Computed values

At the mBJ level, ScCu2InO4 (C2/m, monoclinic) shows a calculated minimum direct band gap of 1.585 eV.
At the mBJ level, ZnIn6GeN8 (P3m1, trigonal) shows a harmonic mean of the directional hole effective masses of 0.308 m_0.
According to RPBE, C5Si3 (P3m1, trigonal) has a N(E) within ~0.2 eV of EF of 0.154 states/eV per atom.
At the GFN1-xTB (tight binding) level, Ga5AlN6 (R3, rhombohedral) shows a wavenumber of the lowest-lying optical phonon at the Brillouin zone centre (negative if imaginary) of 99.20 cm^-1.